crystal, symmetry, system, functional, remark, result
CoNiGeSi(001) surface, "P21, #4", film thickness 9.1 Å, PBEsol, -, mean nearest-neighbour distance 2.310 Å; slab thickness d between the centres of the outermost atoms 7.928 Å; minimum atomic pair distance r_min 2.232 Å
rock-salt SnAs, Fm-3m, -, r2SCAN, -, average volume per atom 23.8 Å³/atom
calcium diantimonide(010) surface, "P21/m, #11", film thickness 10.7 Å, PBE, -, work function 3.99 eV
Pt2Ga3(0001) surface, "P-3m1, #164", film thickness 20.9 Å, PBE, -, work function 4.26 eV
ZrSi2N4, "Pm, #6", -, PBEsol, -, average nearest-neighbor distance around Zr (CN = 4) 2.019 Å
orthorhombic platinum silicide(001) surface, -, film thickness 5.9 Å, rev-vdW-DF2, doubtful: it includes the strain energy of another functional's geometry, E_surf 1.73 J m-2
GeSiN2O(001) surface, "P21, #4", film thickness 9.6 Å, PBEsol, -, ionization potential (IP) 6.52 eV
Hg7Se2Te5, Cm, -, SCAN, doubtful: it includes the strain energy of another functional's geometry, formation energy per atom -0.16 eV per atom
epsilon-InSe, P-6m2, "neutral H interstitial, under -2% of biaxial strain in the (0001) plane, 32-atom cell, In-rich", revPBE+D3(BJ), doubtful: it includes the strain energy of another functional's geometry, ΔE_f 1.50 eV
Mo4ReS10, "Cm, #8", "freestanding sheet, 1 monolayer", PBE+D3(BJ), -, work function 4.27 eV
Sn4Hf3GeN8, "Pm, #6", -, LDA, -, CBM effective mass 0.46 m_0
PtNiSi2, -, "(010)-oriented film, ~11 Å thick, indexed on the ordered crystal's axes, outermost Si replaced by Ge", LDA, -, DOS within ~0.2 eV of E_F 0.390 states/eV per atom
TiSiC2, "P3m1, #156", "P on the C site (site 6 of 8), 1 of 24 replaced", PBE, -, calculated largest eigenvalue gap in the neighborhood of the Fermi level 0.941 eV; calculated HOMO-LUMO energy gap ΔE_HL 0.000 eV
B20 rhodium silicide, "P213, #198", "As on the Si site, 1 of 16 replaced", r2SCAN, doubtful: it includes the strain energy of another functional's geometry, energy of substitution 1.43 eV
ordered Al0.75Ga0.25Sb, "P-43m, #215", -, PBEsol, -, unit-cell parameter a 6.155 Å; ρ 4.540 g/cm3; mean nearest-neighbour distance 2.661 Å; average nearest-neighbor distance around Sb (CN = 4) 2.665 Å
ordered CoGe0.5Si0.5(100) surface, "C2/m, #12", film thickness 11.6 Å, PBE, -, DOS within ~0.2 eV of E_F 0.678 states/eV per atom
Sr2ZrRuO6, I4/m, "neutral O vacancy (6-fold site), 30-atom cell", HSE06, doubtful, total spin moment m_s of the cell 2 μB; maximum site-projected spin moment 2.305 μB
bcc tungsten, -, "Ni substitutional, 1 of 32 replaced", PBEsol, -, unit-cell parameter a 3.146 Å; average of the 8 shortest interatomic distances from the doping site 2.718 Å; change in average atomic volume -0.771 %
ordered Sc0.5Ga0.5N, "Pmn21, #31", -, PBEsol, -, average volume per atom 12.6 Å³/atom
HfPtGe2(100) surface, "Pmn21, #31", film thickness 3.8 Å, PBE, doubtful: it includes the strain energy of another functional's geometry, E_surf 1.14 J m-2
In5Sb4Bi, "Imm2, #44", -, SevenNet-0 (machine-learned potential), -, formation energy per atom -0.09 eV per atom
hexagonal La2O2S, P-3m1, "Cd substituting for La, 1 in 12", PBEsol, doubtful, average of the 4 shortest interatomic distances from the doping site 2.403 Å
Ga2TeS, -, sheet, SCAN, doubtful, ionization potential (IP) 4.87 eV
sodium lanthanum tungstate, "C2, #5", "neutral O monovacancy (site 1 of 2), 24-atom cell, chemical potentials of the pure elements", r2SCAN, -, ΔE_f 5.67 eV